Simulation summary

Formula	Space group	System	Theory	Remark	Result
atomic Cl adsorbed on bare anatase TiO2(001)	-	coverage 0.78 per nm²	ωB97M-V//r²SCAN+rVV10	not checked against measurements; the real surface's reconstruction is left out; a bond of the surface opens	adsorption energy, negative when adsorption is favourable -1.37 eV; E<sub>ad</sub> referenced to 0.5 Cl<sub>2</sub> -0.12 eV
the reaction CN* → C* + N* on Si-terminated TaSi2(10-12)	-	-	harmonic transition-state theory on rev-vdW-DF2	this method missed its lab check on barriers; the surface itself rearranges	log10 of the rate constant of the forward reaction in s⁻¹ at 200 °C 3.9; log10 of the rate constant of the forward reaction in s⁻¹ at 300 °C 5.4; log10 of the rate constant of the forward reaction in s⁻¹ at 400 °C 6.5; common logarithm of the rate constant of the back reaction in s⁻¹ per site, at 300 °C and unit coverages 0.6
polar o-phase ZrO<sub>2</sub> (Pca2_1) doped with Y on 6.25% of cation sites, with 1.56% of the O sites vacant for charge compensation and a further 1.56% vacant uncompensated	-	stress-free, one quasi-random Zr30Y2O62 cell, uniform polarization reversal with the polar and spacer layers swapping roles	DFT-LDA	not checked against measurements	energy barrier for polarization reversal 25.8 meV per formula unit; relative energy of the reversed state (initial state = 0, dopants not redistributed) 7.0 meV per formula unit; spontaneous polarization P<sub>s</sub> (half the switched charge along c) 53.8 μC/cm2
cation-codoped polar orthorhombic ZrO<sub>2</sub> containing Y (9.38% of cation sites) and V (9.38% of cation sites)	-	stress-free, one quasi-random Zr26Y3V3O64 cell	DFT (PBEsol)	not checked against measurements; the polar phase is strongly distorted	a-axis lattice parameter 5.310 Å; b lattice parameter 5.046 Å; c-axis lattice constant 5.092 Å
bare Cu2O(111)	-	ordered monolayer of the thiol C10H5F17S (R-SH → RS* + H*, R = 1H,1H,2H,2H-perfluorodecyl, H* on a surface anion), 2.15 molecules per nm², 2 per cell	BEEF-vdW on rev-vdW-DF2 geometries	this kind of calculation missed its lab check; such changes were mostly too negative; a non-stoichiometric surface may be more stable; includes a rearrangement of the surface	work function change upon coating (vacuum level shift, no band bending) -0.65 eV
InGaZnO<sub>4</sub>	P2/m, no. 10	Cr on the Ga site (Cr<sub>Ga</sub>), Ga and Zn ordered in rows, charge +2, spin 1/2, about Cs symmetry, nucleus: O with 1 Cr at 1.80 Å and 3 In at 2.26 to 2.40 Å, 1.8 Å from the atom with the most spin	HSE06 hybrid DFT	-	smallest-magnitude principal value of the ¹⁷O hyperfine tensor 8.01 MHz; ¹⁷O A-tensor eigenvalue of intermediate magnitude 9.13 MHz; largest-magnitude principal value of the ¹⁷O hyperfine tensor -16.8 MHz; core-polarisation term of the isotropic ¹⁷O HFCC 1.80 MHz
La2Ni3	Cmce	r2SCAN structure, axes a < c < b	DFT (PBEsol)	-	ballistic conductance per unit area across the (001) plane 0.452 ×10¹⁵ S/m²; ballistic conductance per unit area across the (100) plane 0.451 ×10¹⁵ S/m²; ballistic conductance per unit area across the (010) plane 0.432 ×10¹⁵ S/m²; ballistic conductance per unit area across the (110) plane 0.457 ×10¹⁵ S/m²; ballistic conductance per unit area across the (101) plane 0.451 ×10¹⁵ S/m²; ballistic conductance per unit area across the (011) plane 0.444 ×10¹⁵ S/m²
orthorhombic Pca2₁ Hf<sub>0.5</sub>Zr<sub>0.5</sub>O<sub>2</sub>	-	(111) film at -2% biaxial strain, one quasi-random Hf16Zr16O64 cell, lowest unconstrained path found for polarization reversal in 32 formula units	DFT-LDA	not checked against measurements	energy barrier for polarization reversal 27.0 meV per formula unit